Calculated properties

We ran r2SCANh on Bi3GaO36Ta12 [Cm] (spin-unpolarized) and found that its volume per atom is 13.2 A^3/atom.

We ran the study of doping limits (r2SCAN, against HSE06's band edges) on wurtzite-derived MoN4Zn3 and found that its n-type doping limit below the CBM is 0.05 eV, its p-type doping limit above the VBM is 0.99 eV and its max(n-type doping limit below CBM, p-type doping limit above VBM) is 0.99 eV.

When a spinel Co2O4Si(100) slab is calculated with r²SCAN, the surface energy is 1.18 J/m².

When MoO28Sc8Si7 [Cm] is calculated with r2SCAN0, the formation enthalpy is -3.43 eV/atom.

We ran r²SCAN on HgGa4As4S [R3m] and found that its optical dielectric constant calculated with r2SCAN is 11.24.

We ran RPA, on RPBE's structures on an AlBaPt2(100) slab [Pmmn] and found that its adsorption energy ΔE_ads of H at the random-phase approximation (RPA) level is -0.52 eV, its E_ads^RPA(CO) is -1.28 eV and its ΔE_H* − ΔE_CO* at the RPA level is 0.76 eV.

We ran r²SCAN on a Co2Ge2Y(001) slab [I4/mmm] and found that its surface energy is 1.45 J/m².

We ran r²SCAN on AlFeSc [Cmcm] (remark: 35% if the elements aren't told apart) and found that its Wulff area fraction of the main facet family is 22 %.

When Al3Fe7 [P4/mmm] is calculated with r²SCAN, the volumetric mass density is 6.35 g/cm^3, the energy relative to competing phases is 45 meV per atom, the cohesive energy is 4.51 eV/atom and the D(E_F) is 0.50 per eV per atom.

We ran r²SCAN on the (110) surface of PrCuGe2 [Cmcm] and found that its surface energy is 1.07 J/m².

When Cd4Te5Zn [I-4] is calculated with r2SCAN+rVV10, the volumetric mass density is 5.77 g/cm^3, the energy relative to competing phases is 3 meV per atom and the cohesive energy is 2.47 eV/atom.

We ran HSE06 on Cu2GeSe4Sr [Ama2] and found that its theoretical energy band gap is 1.81 eV.

When HSbZr [P4/nmm] is calculated with r²SCAN, the formation enthalpy is -0.63 eV/atom.

We ran the study of a defect (r2SCAN+rVV10, against HSE06's band edges) on a Ga dopant on a Te site (GaTe) in BaS3Te [Pnma] and found that its ΔH_f of the defect at E_F = E_VBM + E_g/2 in its most favorable growth limit is 1.01 eV and its defect formation energy at mid-gap on the lowest-energy site under the most favorable growth conditions is 1.01 eV.

When Ag4CaY3 [P4/mmm] is calculated with r²SCAN, the G is 27 GPa and the E is 70 GPa.

We ran RPBE on an In3MgPd(001) slab [C2/m] (remark: on (001), next to In, Mg and Pd) and found that its RPBE activation energy for N2 dissociation from the gas phase is 4.14 eV and its RPBE transition-state energy for N2 dissociation is 4.14 eV.

When F3V [R-3c] is calculated with r2SCAN+rVV10, the maximum local magnetic moment is 1.53 μ_B, the magnetisation μ_0M is 0.49 T and the energy by which FM order is favored over the best competing order is 5 meV per magnetic atom.

When the (201) surface of Sc4Bi3Te [Cmmm] is calculated with r2SCAN+rVV10, the surface energy is 0.61 J/m².

When an In9Mg2Sr3(123) slab [Immm] is calculated with r²SCAN, the E_ad (intact H2, r2SCAN) is -0.11 eV.

We ran the study of a defect (r2SCAN+rVV10, against HSE06's band edges) on Cr on C's site in C5H7ON3S·3H2O [P-1] and found that its ΔH_f of the defect at E_F = E_VBM + E_g/2 in its most favorable growth limit is 3.43 eV.

When Cd3S4Zn [P-43m] is calculated with r2SCANh, the formation enthalpy is -0.88 eV/atom.

When CrGdO6Te [P-31c] is calculated with r2SCAN+U, the maximum local magnetic moment is 6.88 μ_B, the magnetisation μ_0M is 0.00 T and the energy by which FM order is favored over the best competing order is -3 meV per magnetic atom.

We ran r²SCAN on the (201) surface of YNi4Si [Cmmm] (no spin) and found that its surface energy is 2.05 J/m².

When O8SnTi3 [Cmmm] is calculated with HSE06, the theoretical minimum vertical gap between the valence and conduction bands is 3.36 eV.